Calculated properties

PBEsol predicts that Al1 In2 Ni2 (P-3m1, #164) has a formation energy of -0.3 eV per atom.

r²SCAN+U gives Na4Fe5Ge4Si3O24 (P1) a formation energy of -2.1 eV per atom.

r2SCAN predicts that Zr24Ti8InPb18C16As (P3m1) has a formation energy of -0.7 eV per atom.

r2SCAN predicts that B2 Fe1 O6 Sn1 (R-3, #148) has a formation energy of -2.1 eV per atom.

r2SCAN gives Nd3 Se6 Y1 (R3, #146) a formation energy of -2.1 eV per atom.

r²SCAN+rVV10 predicts that Cu2ReCl6 (P321) has a formation energy of -0.8 eV per atom.

r²SCAN+D4 predicts that Bi1 O4 V1 (P21/m, #11) has a formation energy of -2.1 eV per atom.

r²SCAN+rVV10 predicts that Na8Au2Te5Cl30 (P-1) has a formation energy of -1.2 eV per atom.

r2SCAN predicts that F5 Ni1 Y1 (C2/c, #15) has a formation energy of -3.5 eV per atom.

r2SCAN gives Al1 Fe2 W1 (Fm-3m, #225) a formation energy of -0.1 eV per atom.

r²SCAN+U gives Ni1 O6 Pt1 Ra2 (P-3m1, #164) a formation energy of -1.8 eV per atom.

r2SCAN predicts that Ge3 Ni6 Sb1 (Pmc21, #26) has a formation energy of -0.2 eV per atom.